DFT results

With PBE0-D3(BJ) on r2SCAN+rVV10 geometries, we obtain for the reaction Ge-Ge + HF → Ge-F + H-Ge of one molecule with one Ge-Ge bond in GeSe in non-crystalline form (attack on Ge bonded to 2 Se and 2 Ge at one representative 2.53 Å bond, displacing Ge bonded to 2 Se and 2 Ge at 95°, 108° and 139° to the breaking bond) (remark: not checked against measurements; a learned potential made the glass) an E(pre-reaction complex) − E(empty glass) − E(free molecule) of -0.19 eV.
Calculations on the reaction Ge-Se + HF → Ge-F + H-Se of one molecule with one Ge-Se bond in amorphous GeSe2 (at one 2.41 Å bond picked as typical, with the attacked Ge bonded to 4 Se, and the leaving Se to 2 Ge at an angle of 103° to the bond) with rev-vdW-DF2 on r2SCAN+rVV10 geometries (remark: not checked against measurements; a learned potential made the glass; includes a lasting rearrangement of the glass) yield an E(pre-reaction complex) − E(empty glass) − E(free molecule) of -0.25 eV.
Calculations on the reaction Si-Si + HCl → Si-Cl + H-Si of one molecule with one Si-Si bond in glassy SiO_x at x = 1.5 (Si₄₄O₆₆ structural model) (attack on Si bonded to 1 O and 3 Si at one representative 2.31 Å bond, displacing Si bonded to 3 O and 1 Si at 105°, 111° and 116° to the breaking bond) with r2SCAN on r2SCAN+rVV10 geometries (remark: not checked against measurements; the glass is a bond-switching model) yield an E(pre-reaction complex) − E(empty glass) − E(free molecule) of -0.05 eV.
Calculations on the reaction Te-O + H2O → Te-OH + H-O of one molecule with one Te-O bond in TeO₂ in non-crystalline form (attack on Te bonded to 4 O, cleaving one typical 2.02 Å bond to O that bridges 2 Te at 119°) with PBE0-D3(BJ) on r2SCAN+rVV10 geometries (remark: not checked against measurements; a learned potential made the glass) yield an E(pre-reaction complex) − E(empty glass) − E(free molecule) of 0.05 eV.
Calculations on the reaction Si-CH3 + HBr → Si-Br + CH4 of one molecule with one Si-CH3 bond in organosilicate glass (SiCOH) with one methyl group to each Si (modelled as Si22C22O33H66) (at one 1.84 Å bond picked as typical, with the attacked Si bonded to 3 O and 1 C, and the leaving C to 3 H and 1 Si at angles of 109°, 112° and 112° to the bond) with r2SCAN on r2SCAN+rVV10 geometries (remark: not checked against measurements; the glass is a bond-switching model) yield an E(pre-reaction complex) − E(empty glass) − E(free molecule) of -0.23 eV.
With rev-vdW-DF2 on r2SCAN+rVV10 geometries, we obtain for the reaction Si-H + H2S → Si-SH + H2 of one molecule with one Si-H bond in a-Si:H with C_H = 10 at.% (simulation cell: H₁₂Si₁₀₈) (one 1.5 Å Si–H bond picked for a low transition state, attacked Si bonded to 1 H and 3 Si, leaving H bonded to 1 Si) (remark: not checked against measurements; a learned potential made the glass; other bonds change too; some cells of the glass have a lower form) an E(pre-reaction complex) − E(empty glass) − E(free molecule) of -0.38 eV.
With r2SCAN on r2SCAN+rVV10 geometries, we obtain for the reaction Si-O + HBr → Si-Br + H-O of one molecule with one Si-O bond in amorphous Si₄₂C₁₀O₆₄ cell representing H-free SiOC with 9 at.% C (for one 1.65 Å Si–O bond selected for low transition-state energy, attacked Si coordinated by 3 O and 1 C, leaving O by 2 Si, Si–O–Si angle 92°) (remark: not checked against measurements; the glass is a bond-switching model) an E(pre-reaction complex) − E(empty glass) − E(free molecule) of -0.25 eV.
Calculations on the reaction Si-O + H2 → Si-H + H-O of one molecule with one Si-O bond in Hf₂Si₂O₅N₂ in non-crystalline form (at one 1.63 Å bond picked for a low product, with the attacked Si bonded to 1 O and 3 N, and the leaving O to 1 Si and 2 Hf at angles of 123° and 126° to the bond) with r2SCAN on r2SCAN+rVV10 geometries (remark: not checked against measurements; a learned potential made the glass; the search is unsure in glasses with a metal) yield an E(pre-reaction complex) − E(empty glass) − E(free molecule) of -0.10 eV.
With r2SCAN on r2SCAN+rVV10 geometries, we obtain for the reaction Si-O + H2S → Si-SH + H-O of one molecule with one Si-O bond in organosilicate glass (SiCOH) with CH2 as a quarter of its bridges (modelled as Si32C16O48H32) (at one 1.62 Å bond picked as typical, with the attacked Si bonded to 3 O and 1 C, and the leaving O to 2 Si at an angle of 133° to the bond) (remark: not checked against measurements; the glass is a bond-switching model) an E(pre-reaction complex) − E(empty glass) − E(free molecule) of -0.30 eV.
With PBE0-D3(BJ) on r2SCAN+rVV10 geometries, we obtain for the reaction Si-O + HBr → Si-Br + H-O of one molecule with one Si-O bond in organosilicate glass (SiCOH) with one methyl group to three Si (modelled as Si30C10O55H30) (at one 1.63 Å bond picked as typical, with the attacked Si bonded to 3 O and 1 C, and the leaving O to 2 Si at an angle of 144° to the bond) (remark: not checked against measurements; the glass is a bond-switching model) an E(pre-reaction complex) − E(empty glass) − E(free molecule) of 0.02 eV.
With PBE0-D3(BJ) on r2SCAN+rVV10 geometries, we obtain for the reaction Si-O + H2 → Si-H + H-O of one molecule with one Si-O bond in amorphous ZrSiO4 (at one 1.67 Å bond picked for a low product, with the attacked Si bonded to 4 O, and the leaving O to 1 Si and 2 Zr at angles of 98° and 105° to the bond) (remark: not checked against measurements; a learned potential made the glass; the search is unsure in glasses with a metal) an E(pre-reaction complex) − E(empty glass) − E(free molecule) of -0.11 eV.
With r2SCAN on r2SCAN+rVV10 geometries, we obtain for the reaction As-As + H2 → As-H + H-As of one molecule with one As-As bond in amorphous As2Se3 (at one 2.54 Å bond picked for a low product, with the attacked As bonded to 2 Se and 1 As, and the leaving As to 2 Se and 1 As at angles of 84° and 114° to the bond) (remark: not checked against measurements; a learned potential made the glass) an E(pre-reaction complex) − E(empty glass) − E(free molecule) of 0.16 eV.
With PBE0-D3(BJ) on r2SCAN+rVV10 geometries, we obtain for the reaction W-O + H2 → W-H + H-O of one molecule with one W-O bond in amorphous WO3 (at one 2.02 Å bond picked as typical, with the attacked W bonded to 5 O, and the leaving O to 2 W at an angle of 170° to the bond) (remark: not checked against measurements; a learned potential made the glass; its cells are open ones, with large voids; the search is unsure in glasses with a metal) an E(pre-reaction complex) − E(empty glass) − E(free molecule) of -0.15 eV.
With PBE0-D3(BJ) on r2SCAN+rVV10 geometries, we obtain for the reaction Nb-O + H2S → Nb-SH + H-O of one molecule with one Nb-O bond in Nb₂O₅ in non-crystalline form (attack on Nb bonded to 5 O, cleaving one 1.83 Å bond to O that bridges 2 Nb at 109°, site chosen for low product energy) (remark: not checked against measurements; a learned potential made the glass; the search is unsure in glasses with a metal) an E(pre-reaction complex) − E(empty glass) − E(free molecule) of -0.27 eV.
With PBE0-D3(BJ) on r2SCAN+rVV10 geometries, we obtain for the reaction Hf-O + NH3 → Hf-NH2 + H-O of one molecule with one Hf-O bond in HfAl₂O₅ in non-crystalline form (for one 3.89 Å bond chosen for a low-energy transition state, attacked Hf bonded to 6 O, leaving O bonded to 1 Al and 2 Hf at 64°, 67° and 134° to that bond) (remark: not checked against measurements; a learned potential made the glass; other bonds change too; the search is unsure in glasses with a metal; counted from a lower form of the glass) an E(pre-reaction complex) − E(empty glass) − E(free molecule) of -0.54 eV.
With r2SCAN+rVV10, we obtain for the reaction C=C + HCl → C(Cl)-CH of one molecule with one C=C bond in hydrogenated a-C containing 36 atom % H (C₉₆H₅₄ supercell) (typical 1.32 Å C=C double bond, with 3 C on the attacked C and 3 C on the other C at 116° and 126° to it) (remark: not checked against measurements; the glass is a bond-switching model) an E(pre-reaction complex) − E(empty glass) − E(free molecule) of -0.47 eV.
Calculations on the reaction Si-O + H2 → Si-H + H-O of one molecule with one Si-O bond in amorphous SiO₂ (low density) (attack on Si bonded to 4 O, cleaving one typical 1.61 Å bond to O that bridges 2 Si at 146°) with PBE0-D3(BJ) on r2SCAN+rVV10 geometries (remark: not checked against measurements; the glass is a bond-switching model) yield an E(pre-reaction complex) − E(empty glass) − E(free molecule) of -0.11 eV.